DFT results

HSE06 run on Si, substitutional Tl atom (TlSi), using elemental reference phases for the atomic chemical potentials (remark: not checked against measurements) finished: formation energy (E_F = E_g/2) = 2.14 eV, most stable charge state with the Fermi level at midgap = -1 e, formation energy at the VBM for charge state 0 = 2.31 eV, formation energy at the VBM for charge state -1 = 2.71 eV
rev-vdW-DF2 with HSE06 band edges run on alpha-Si3N4 in P31c, P interstitial defect (P_i), using elemental reference phases for the atomic chemical potentials (remark: a lower state may be missing; not checked against measurements) finished: formation energy (E_F = E_g/2) = 4.88 eV, most stable charge state with the Fermi level at midgap = 0.00 e